DFT results

DFT-PBEsol gives the point defect P_Se (2-fold site) in Ag₂TeSe₄ (#55) (sublattice concentration 1/16) a DOS within ~0.4 eV of E_F of 0.405 states/eV per atom. DFT (r2SCAN) gives the neutral point defect V_Np in NpAl₂ (#227) (calculated in a cell of 24 atoms) a DOS within ~0.4 eV of E_F of 0.790 states/eV per atom, a spin polarization ratio near the Fermi energy of 44.73 %, a total spin magnetic moment of the cell of 30.47 μ_B and a largest local spin magnetic moment μ_spin of 3.858 μ_B. DFT-PBEsol predicts that the neutral point defect Al_Ti in Ti₃Ir₂NiAl₃ (#189) (calculated in a cell of 27 atoms) (remark: doubtful: the average over energy may be far from the value at the Fermi level itself, and can even change the other way) has a DOS within ~0.4 eV of E_F of 0.499 states/eV per atom. hybrid DFT (HSE06) gives Ca substituting for Sr in SrMgInAl2 (Imm2) (1 in 9) a DOS within ~0.4 eV of E_F of 0.240 states/eV per atom.